L12 Fe3Al in Pm-3m
functional: r2SCAN meta-GGA
magnetisation μ0M: 1.74 T
spin polarization at the Fermi level: -47 %
measured: Fe3Al (Fm-3m): saturation magnetisation = 1.1 T (293 K)

HZO in I4_1md
functional: r2SCAN meta-GGA
density of states effective mass for electrons: 1.1 m0
electron effective density of states (Nc) at 300 K: 2.7e+19 cm⁻³
energy distance from the lowest conduction band to the next: 0.15 eV
hole effective mass: 2.0 m0
valence-band density-of-states effective mass: 9.8 m0
valence band effective density of states Nv at 300 K: 7.7e+20 cm⁻³